transition-state theory on optB88-vdW//r2SCAN+rVV10 run on bare (111) face of copper, reaction [C6H6N]* + TiBr4 → Br* + [C6H6N]TiBr3 at a full inhibitor layer of aniline (bound by aniline → C6H6N* + ½ H2; 5.4 per nm²), 1.48 nm² supercell, gas pressure 10 Pa (remark: not checked against measurements; a lower path may exist; from a constrained structure, not a true saddle; with estimated vibrations) finished: log10 of the first-order rate constant for reaction of the adsorbed species, in s⁻¹, at 400 °C = -32.6
r2SCAN+rVV10 run on bare TiN(100), reaction Mo(CO)6 → Mo(CO)5* + CO* at a full inhibitor layer of 2,2,6,6-tetramethyl-3,5-heptanedione (enol) (bound by Hthd → C11H19O2* + ½ H2; 1.7 per nm²), 1.78 nm² cell (remark: not checked against measurements) finished: reaction energy with the products still adsorbed, referenced to the separated reactants = -0.32 eV
transition-state theory on rev-vdW-DF2//r2SCAN+rVV10 run on bare W(110), reaction C6H6N* + H2 → aniline + H* at a full inhibitor layer of aniline (bound by aniline → C6H6N* + ½ H2; 2.7 per nm²), 1.48 nm² cell, gas at 10 Pa (remark: r2SCAN+rVV10 missed its lab check on layers' densities and losses; the loss may only thin the layer) finished: log₁₀ of the net reaction rate per surface site (s⁻¹) at 150 °C, side reactions ignored = -19.5, log₁₀ of the net reaction rate per surface site (s⁻¹) at 250 °C, side reactions ignored = -12.0, log₁₀ of the net reaction rate per surface site (s⁻¹) at 350 °C, side reactions ignored = -7.7, log₁₀ of the net reaction rate per surface site (s⁻¹) at 450 °C, side reactions ignored = -5.4
transition-state theory on optB88-vdW//r2SCAN+rVV10 run on amorphous HfO2 film surface with an areal OH density of 6.7/nm², (cyclopentadienyl)tris(dimethylamido)hafnium adsorbed on a full inhibitor layer of 1,2,4-triazole (bound by triazole + OH* → C2H2N3* + H2O; 4.2 per nm²), less one molecule per cell,, simulation cell cross-section 1.19 nm² (remark: not checked against measurements; one patch of a glass that a learned potential made; with estimated vibrations) finished: Arrhenius activation energy of molecular desorption at 250 °C = 1.10 eV, log10 k_des (k_des in s⁻¹) for desorption of the intact molecule at 150 °C = 5.9, log10 k_des (k_des in s⁻¹) for desorption of the intact molecule at 250 °C = 8.5, log10 k_des (k_des in s⁻¹) for desorption of the intact molecule at 350 °C = 10.2
transition-state theory on r2SCAN+rVV10 run on amorphous Ta2O5 with 4.7 OH per square nanometre, following O-H* + MoOCl4 → O-MoOCl3* + HCl, H2 adsorbed, simulation cell cross-section 1.27 nm² (remark: not checked against measurements; one patch of a glass that a learned potential made; the precursor's own reaction is doubtful; the slab has a lower form) finished: log10 of the frequency factor for molecular desorption in s⁻¹ at 250 °C = 12.9, log10 k_des (k_des in s⁻¹) for desorption of the intact molecule at 250 °C = 13.0, log10 k_des (k_des in s⁻¹) for desorption of the intact molecule at 350 °C = 13.0, log10 k_des (k_des in s⁻¹) for desorption of the intact molecule at 450 °C = 13.0
transition-state theory on r2SCAN+rVV10 run on amorphous MoO3 with 4.1 × 10¹⁴ OH/cm² (model of Mo native oxide), reaction Ru(tmm)(CO)3 → Ru(tmm)(CO)2* + CO (Ru(tmm)(CO)3 = tricarbonyl(trimethylenemethane)ruthenium) at a full inhibitor layer of butanethiol (bound by BuSH + OH* → C4H9S* + H2O; 4.1 per nm²), 1.46 nm² supercell, gas pressure 10 Pa (remark: not checked against measurements; an unconfirmed saddle; one patch of a glass that a learned potential made; with estimated vibrations) finished: log10 of the prefactor of the reaction from the adsorbed state in s⁻¹ at 250 °C = 14.0, log10 of the first-order rate constant for reaction of the adsorbed species, in s⁻¹, at 250 °C = -12.4
optB88-vdW//r2SCAN+rVV10 run on amorphous SiO2 film surface with an areal OH density of 4.1/nm², (cyclopentadienyl)tris(dimethylamido)hafnium adsorbed on a full inhibitor layer of octylphosphonic acid (bound by OctPO3H2 + OH* → PC8H18O3* + H2O; 4.1 per nm²), less one molecule per cell,, simulation cell cross-section 1.45 nm² (remark: not checked against measurements; one patch of a glass that a learned potential made; the reference layer relaxed to a lower form; the slab has a lower form) finished: E_ads of the molecule (negative = bound) = -1.18 eV
transition-state theory on rev-vdW-DF2//r2SCAN+rVV10 run on bare (0001) face of ruthenium, bis(2,4-dimethylpentadienyl)ruthenium adsorbed on a full inhibitor layer of (dimethylamino)trimethylsilane (bound by SiMe3(NMe2) → SiC5H14N* + ½ H2; 1.9 per nm²), 1.57 nm² supercell, gas pressure 10 Pa (remark: not checked against measurements; with estimated vibrations) finished: log10 of the equilibrium fractional coverage by the intact molecule at 250 °C, ignoring reactions = -10.1
transition-state theory on ωB97M-V//r2SCAN+rVV10 run on hydroxylated monoclinic ZrO2(-111), with 4.5 bridging OH per nm², carrying the product of O-H* + MoOCl4 → O-MoOCl3* + HCl, reaction MoOCl3* + H2 → MoHCl3(OH)*, 1.33 nm² supercell, gas pressure 10 Pa (remark: not checked against measurements; with estimated vibrations) finished: log10 of the first-order rate constant for reaction of the adsorbed species, in s⁻¹, at 250 °C = -8.8
transition-state theory on ωB97M-V//r2SCAN+rVV10 run on hydroxylated hexagonal La2O3(0001) slab with a surface OH concentration of 10.0 nm⁻², reaction O-H* + HfCp(NMe2)3 → O-Hf(C5H5)(NMe2)2* + HNMe2 (HfCp(NMe2)3 = (cyclopentadienyl)tris(dimethylamido)hafnium), 1.20 nm² supercell, gas pressure 10 Pa (remark: r2SCAN+rVV10 missed its lab check on sticking probabilities; the slab has a lower form; the surface has many forms, and lower ones may exist) finished: log10 of the reverse rate constant in s⁻¹ at 250 °C = 4.4, log10 γ (γ = reaction probability per collision) at 250 °C = -0.1
transition-state theory on optB88-vdW//r2SCAN+rVV10 run on amorphous TiO2 with 4.1 OH per nm², carrying the product of Ru(acac)2(CO)2 → Ru(acac)2(CO)* + CO, reaction Ru(acac)2(CO)* + H2 → RuH(acac)(CO)* + Hacac, 1.46 nm² supercell, gas pressure 10 Pa (remark: not checked against measurements; one patch of a glass that a learned potential made) finished: Ea(from adsorbed state, 250 °C) in the Arrhenius rate law = 0.96 eV, log10 of the first-order rate constant for reaction of the adsorbed species, in s⁻¹, at 250 °C = 0.7, log10 γ (γ = reaction probability per collision) at 250 °C = -13.3
optB88-vdW//r2SCAN+rVV10 run on bare (110) face of molybdenum, reaction MoO2Cl2 → MoO2Cl* + Cl* at a full inhibitor layer of hexanethiol (bound by HexSH → C6H13S* + ½ H2; 5.9 per nm²), less one molecule per cell,, simulation cell cross-section 1.54 nm² (remark: not checked against measurements; the inhibitors move aside, over an unknown barrier; the reference layer relaxed to a lower form; the top may be a constrained point on the way into the layer) finished: transition-state energy relative to the separated reactants = -0.26 eV
transition-state theory on rev-vdW-DF2//r2SCAN+rVV10 run on a-Si3N4 slab terminated by NH2 (4.3 nm⁻²) and NH (4.3 nm⁻²), reaction N-H* + Ru(EtCp)2 → N-Ru(EtCp)* + EtCpH (Ru(EtCp)2 = bis(ethylcyclopentadienyl)ruthenium) at a full inhibitor layer of 1,2-ethanedithiol (bound by ethanedithiol + NH2* → C2H5S2* + NH3; 3.4 per nm²), 1.16 nm² supercell, gas pressure 10 Pa (remark: not checked against measurements; an unconfirmed saddle; crowded by its periodic images; its edge-sharing tetrahedra may be unusually reactive; one patch of a glass that a learned potential made; the reference layer relaxed to a lower form; the separated products may be too high; the slab has a lower form; with estimated vibrations) finished: log₁₀ of the net reaction rate per surface site (s⁻¹) at 150 °C, side reactions ignored = -32.1, log₁₀ of the net reaction rate per surface site (s⁻¹) at 250 °C, side reactions ignored = -26.3, log₁₀ of the net reaction rate per surface site (s⁻¹) at 350 °C, side reactions ignored = -22.3
RPBE//r2SCAN+rVV10 run on bare (110) face of tantalum, reaction Hf(NMe2)4 → HfC6H18N3* + C2H5N* + H* (in which further bonds part too; Hf(NMe2)4 = tetrakis(dimethylamido)hafnium), simulation cell cross-section 1.23 nm² (remark: r2SCAN+rVV10 missed its lab check on barriers) finished: ETS − EIS, with the adsorbed state as initial state (IS) = 0.61 eV, transition-state energy relative to the separated reactants = 0.51 eV